Computed values

crystal	case	functional	remark	initial-state In 1s binding-energy shift (relative to its element's mean in the defect-free film) [eV]	initial-state In 1s binding-energy shift (relative to the same atom without the defect) [eV]
a-InGaZnO4 (low density, 4.75 g/cc)	In atom (bonded to 5 O; 3.05 Å from the defect) at an O vacancy holding one H (charge -1; as H on metal; the missing O was bonded to 2 In, 1 Ga and 1 Zn; nearest metals Zn at 2.1 Å, Ga at 2.2 Å, In at 2.6 Å, Ga at 3.2 Å and In at 3.2 Å)	r²SCAN	not checked against measurements; a learned potential made the glass; it may ionize in a larger cell; metals trap two of the electrons, and in HSE06 such forms are almost never as stable as charge +1; includes a lasting rearrangement of the glass; without the cell's charged background, about 0.2 eV higher per unit of positive charge; with the core hole its sign may differ	-0.52	-0.07